{"compound": "wurtzite aluminum nitride", "space_group": "#186", "system": "H–Be defect pair (Hᵢ–Be_Al), charge 0, C3v symmetry, atom: the defect's H, with 1 N as neighbours", "method": "DFT (r2SCAN)", "distance H···N (to the nearest acceptor that the N-H faces) [Å]": 2.45, "distance N···N (to the nearest acceptor that the N-H faces) [Å]": 3.25, "angle N-H···N (to the nearest acceptor that the N-H faces) [degrees]": 136}
{"compound": "Mo(CH₂CHCHCH₂)₃ adsorbed on O-precovered Mo(110) with 11.4 O atoms per nm²", "system": "cell cross-section 1.75 nm^2", "method": "RPBE//rev-vdW-DF2", "remark": "the same calculation in rev-vdW-DF2 missed its lab check on clean surfaces; an adsorbed state may be short-lived; the layer has a lower arrangement that the search missed; it binds differently on the clean surface", "change in adsorption energy from the clean surface (positive if weaker) [eV]": 3.28}